Calculated properties

W (Pm-3n), Rh_i | r2SCAN | QTAIM atomic charge q(Rh) -1.19 e | local magnetic moment on Rh 0 Bohr magnetons | relaxation volume 21.3 Å3 | d_min(Rh-W) 2.31 Å